{"formula": "MnZnAl2", "sg": "I-4m2", "xc": "r2SCAN", "average atomic basin volume of manganese from Bader analysis [Å³]": 15.5, "average atomic basin volume of zinc from Bader analysis [Å³]": 16.6, "average atomic basin volume of aluminum from Bader analysis [Å³]": 12.0}
{"formula": "Am(OH)3", "sg": "P63/m", "xc": "r2SCAN", "average atomic basin volume of americium from Bader analysis [Å³]": 16.5, "average atomic basin volume of oxygen from Bader analysis [Å³]": 13.6, "average atomic basin volume of hydrogen from Bader analysis [Å³]": 3.1}